clean wz-ZnO(10-10) surface, surface Zn atom (bonded to 3 O, and to F of the adsorbate; 0.1 Å above the adsorbate-free surface's top heavy atom; Zn-O 1.93 to 2.06 Å, Zn-adsorbate F 1.86 Å; one of 2 alike) beside reacted NF3 (split into FN (on O) and 2 × F (on Zn)), areal coverage of 0.75 per square nanometer / PBEsol ΔSCF on r²SCAN+rVV10 geometries (remark: its lab check passed, but had no case like this; other products may be lower) / Zn 2p3/2 relative binding energy (substrate line set to zero) 0.20 eV
bare zinc-blende ZnS(110), surface Zn atom (bonded to 3 S, and to N of the adsorbate; 0.2 Å below the adsorbate-free surface's top heavy atom) beside intact adsorbed pyridine, areal coverage of 0.82 per square nanometer / HSE06 ΔSCF on r²SCAN+rVV10 geometries (remark: its lab check passed, but had no case like this) / Zn 2p3/2 relative binding energy (substrate line set to zero) -0.28 eV